Formula & Space group & Functional & Refractive index at 589 nm (at 37° from a) & Refractive index at 589 nm (at 56° from b) & Refractive index at 589 nm (at 37° from c) \\
\hline
triclinic Tl$_2$GeSe$_3$ & No. 2 & r2SCAN+rVV10 shifted to the HSE06 gap & 3.30 & 3.53 & 3.78 \\